DFT results

Crystal  Case  Method  Remark  ε(0/-1) − E_VBM(β-Ga2O3) [eV]
interstitial H near the interface of non-crystalline SiO2 on β-Ga2O3(-201)  5.2 Å into the β-Ga2O3 from interface 1, bonded to 1 O at charge +1, bonded to 1 Ga at charge -1  TASK  one site in one model; a metastable level in HSE06; the H stays a proton, with its electrons on the stack's own atoms; the same calculation in HSE06 missed its lab check  2.30